DFT results

r²SCAN+rVV10 predicts that adsorbed MoO₂Cl₂ on an isolated S-deficient MoS₂ monolayer, one out of every 16 upper-face S atoms being absent (coverage 0.72 per nm², reacted: split into MoOCl2 (on S) and O (on Mo), 1 Mo-O bond opened) (remark: not checked against measurements; other products may be lower) has a reactive adsorption energy from the gas (negative if exothermic) of -1.37 eV.

r²SCAN on r²SCAN+rVV10 geometries gives a surface Ru atom (bonded to 2 H and 9 Ru; level with the adsorbate-free surface's top heavy atom; one of 3 alike) beside reacted SiMe2(NMe2)2 (turned into C6H19N2Si (with H from the slab, with no bond to the surface)) on Ru(0001) surface with a monolayer of hydrogen adsorbed at fcc hollow sites (at a coverage of 0.99/nm²) (remark: other products may be lower) a Bader charge of Ru (ground state) of 0.06 e and a Bader charge of Ru (with the core hole, counting its charge) of -0.24 e.

scalar-relativistic PBE0 gives an isolated neutral F–Se atom pair (state: lowest found, energy reference: free atoms) (remark: not checked against measurements) an interaction energy (0.15 Å apart) of 10194.2 eV, an interaction energy (0.2 Å apart) of 5876.2 eV, an interaction energy (0.25 Å apart) of 3774.8 eV, an interaction energy (0.3 Å apart) of 2489.1 eV, an interaction energy (0.35 Å apart) of 1687.8 eV and an interaction energy (0.4 Å apart) of 1179.5 eV.

PBEsol + Boltzmann transport predicts that Nb2SnC MAX phase (P63/mmc) (remark: the same calculation in r2SCAN missed its lab check) has a phonon-limited resistivity at 295 K (along a) of 11.9 μΩ cm, a phonon-limited resistivity at 295 K (along c) of 25.2 μΩ cm and a phonon-limited resistivity at 295 K (averaged over directions) of 14.4 μΩ cm.